Compound & Space group & System & Functional & Result \\
\hline
ZnBiP & #156 & - & HSE12 & mean density of states in a window of roughly ±0.2 eV centred on E$_F$ 0.290 states/eV per atom; ⟨v$_F$⟩ 9.623 10⁵ m/s \\
Ba$_2$Rh$_2$Zn & #15 & - & DFT (LDA) & mean density of states in a window of roughly ±0.2 eV centred on E$_F$ 0.441 states/eV per atom \\
Hf2InTe4 & P2/m & - & DFT-r2SCAN & mean density of states in a window of roughly ±0.2 eV centred on E$_F$ 0.390 states/eV per atom \\
InTe & #225 & +2.4% uniaxial strain parallel to [111] & DFT (LDA) & mean density of states in a window of roughly ±0.2 eV centred on E$_F$ 0.449 states/eV per atom; ⟨v$_F$⟩ 10.30 10⁵ m/s; ΔE vs. the undeformed cell 2.150 meV per atom; uniaxial stress (tension positive) 1.081 GPa \\